{"formula": "Hf2Se5SnTe", "sg": "Cm", "case": "two-dimensional crystal, 2-layer slab", "xc": "HSE06+D3", "remark": "doubtful", "EA [eV]": 5.49}
{"formula": "Ag2HgS3SnTe", "sg": "Cm", "case": "(0 1 0) facet, film thickness 12.3 Å", "xc": "HSE06", "EA [eV]": 4.80}
{"formula": "Al2AsGaSb2", "sg": "Cm", "case": "(0 1 0) facet, film thickness 4.2 Å", "xc": "r2SCAN", "EA [eV]": 3.64}
{"formula": "RuSe2", "sg": "C2/m", "case": "sheet, 1 layer", "xc": "rev-vdW-DF2", "EA [eV]": 4.51}